Calculated properties

| compound | case | method | result |
|---|---|---|---|
| [Cu(C<sub>6</sub>H<sub>4</sub>O<sub>2</sub>)(OH)(H<sub>2</sub>O)]- (solvent: water) | square planar, doublet, ligand bound by 2 phenolic O; ligand, in any protonation state: catecholate | ωB97M-V/SMD//B3LYP-D4 with no outer waters | intrinsic atomic orbital charge on Cu 1.38 e; intrinsic atomic orbital charge on the catecholate ligand -1.65 e; intrinsic atomic orbital charge on the water ligand 0.08 e; intrinsic atomic orbital charge on the hydroxide ligand -0.81 e; intrinsic atomic orbital charge on the most positive H 0.434 e; spin population on Cu 0.70 |
| [Cu(C<sub>3</sub>H<sub>3</sub>N<sub>2</sub>)<sub>2</sub>]- (solvent: water) | linear, singlet, ligand bound by 2 ring N; ligand, in any protonation state: pyrazole | ωB97M-V/SMD//B3LYP-D4 with no outer waters | intrinsic atomic orbital charge on Cu 0.64 e; mean intrinsic atomic orbital charge per pyrazole ligand -0.82 e |
| [Cu(H<sub>2</sub>PO<sub>4</sub>)(H<sub>2</sub>O)<sub>3</sub>](aq) | roughly tetrahedral, singlet, ligand bound by 1 phosphoryl O, protonated at phosphoryl O ×2; ligand, in any protonation state: phosphate | ωB97M-V/SMD//B3LYP-D4 with no outer waters | intrinsic atomic orbital charge on Cu 0.73 e; intrinsic atomic orbital charge on the H2PO4 ligand -0.79 e; mean intrinsic atomic orbital charge per water ligand 0.02 e; intrinsic atomic orbital charge on the most positive H 0.436 e |
| [Cu(NH<sub>2</sub>OH)<sub>2</sub>(H<sub>2</sub>O)<sub>4</sub>]2+ in water | octahedral, doublet, ligand bound by 1 O on N and 1 amine N, protonated at O on N and amine N; ligand, in any protonation state: hydroxylamine | ωB97M-V/SMD//B3LYP-D4 with no outer waters | intrinsic atomic orbital charge on Cu 1.39 e; mean intrinsic atomic orbital charge per NH2OH ligand 0.14 e; mean intrinsic atomic orbital charge per water ligand 0.08 e; intrinsic atomic orbital charge on the most positive H 0.440 e; spin population on Cu 0.74 |
| [Cu(C<sub>2</sub>H<sub>7</sub>NO)<sub>2</sub>]+ (solvent: water) | linear, singlet, ligand bound by 2 amine N, protonated at alcohol O ×2; ligand, in any protonation state: ethanolamine | ωB97M-V/SMD//B3LYP-D4 with no outer waters | intrinsic atomic orbital charge on Cu 0.66 e; mean intrinsic atomic orbital charge per ethanolamine ligand 0.17 e; intrinsic atomic orbital charge on the most positive H 0.419 e |
| aqueous [Cu(SO3)(H2O)3] | square pyramidal, doublet, ligand bound by 2 O; ligand, in any protonation state: sulfite | ωB97M-V/SMD//B3LYP-D4 with no outer waters | intrinsic atomic orbital charge on Cu 1.34 e; intrinsic atomic orbital charge on the SO3 ligand -1.55 e; mean intrinsic atomic orbital charge per water ligand 0.07 e; intrinsic atomic orbital charge on the most positive H 0.442 e; spin population on Cu 0.71 |
| [Cu(CH<sub>2</sub>N<sub>5</sub>)(OH)(H<sub>2</sub>O)<sub>3</sub>](aq) | square pyramidal, doublet, ligand bound by 1 ring N; ligand, in any protonation state: 5-aminotetrazolate | ωB97M-V/SMD//B3LYP-D4 with no outer waters | intrinsic atomic orbital charge on Cu 1.40 e; intrinsic atomic orbital charge on the 5-aminotetrazolate ligand -0.75 e; intrinsic atomic orbital charge on the hydroxide ligand -0.77 e; mean intrinsic atomic orbital charge per water ligand 0.04 e; intrinsic atomic orbital charge on the most positive H 0.432 e; spin population on Cu 0.74 |
| [Cu(C<sub>10</sub>H<sub>12</sub>N<sub>2</sub>O<sub>8</sub>)]2- in aqueous media | distorted octahedral, doublet, ligand bound by 2 amine N and 4 carboxyl O; ligand, in any protonation state: ethylenediaminetetraacetate | ωB97M-V/SMD//B3LYP-D4 with no outer waters | intrinsic atomic orbital charge on Cu 1.39 e; intrinsic atomic orbital charge on the ethylenediaminetetraacetate ligand -3.39 e; spin population on Cu 0.76 |
| aqueous [Cu(C6H5N3)(H2O)2]⁺ | distorted T-shaped, singlet, ligand bound by 1 ring N, protonated at ring N; ligand, in any protonation state: benzotriazole | ωB97M-V/SMD//B3LYP-D4 with no outer waters | intrinsic atomic orbital charge on Cu 0.74 e; intrinsic atomic orbital charge on the benzotriazole ligand 0.13 e; mean intrinsic atomic orbital charge per water ligand 0.07 e; intrinsic atomic orbital charge on the most positive H 0.441 e |
| aqueous [Cu(OH)2(H2O)3] | square pyramidal, doublet | ωB97M-V/SMD//B3LYP-D4 with no outer waters | intrinsic atomic orbital charge on Cu 1.42 e; mean intrinsic atomic orbital charge per water ligand 0.06 e; mean intrinsic atomic orbital charge per hydroxide ligand -0.80 e; intrinsic atomic orbital charge on the most positive H 0.430 e; spin population on Cu 0.75 |
| [Cu(H<sub>2</sub>P<sub>2</sub>O<sub>7</sub>)(H<sub>2</sub>O)<sub>5</sub>](aq) | octahedral, doublet, ligand bound by 1 phosphoryl O, protonated at phosphoryl O ×2; ligand, in any protonation state: pyrophosphate | ωB97M-V/SMD//B3LYP-D4 with no outer waters | intrinsic atomic orbital charge on Cu 1.45 e; intrinsic atomic orbital charge on the H2P2O7 ligand -1.63 e; mean intrinsic atomic orbital charge per water ligand 0.04 e; intrinsic atomic orbital charge on the most positive H 0.439 e; spin population on Cu 0.79 |
| [Cu(C<sub>2</sub>H<sub>2</sub>O<sub>2</sub>S)(H<sub>2</sub>O)<sub>2</sub>]- (solvent: water) | distorted T-shaped, singlet, ligand bound by 1 thiol S; ligand, in any protonation state: thioglycolate | ωB97M-V/SMD//B3LYP-D4 with no outer waters | intrinsic atomic orbital charge on Cu 0.62 e; intrinsic atomic orbital charge on the thioglycolate ligand -1.63 e; mean intrinsic atomic orbital charge per water ligand 0.00 e; intrinsic atomic orbital charge on the most positive H 0.436 e |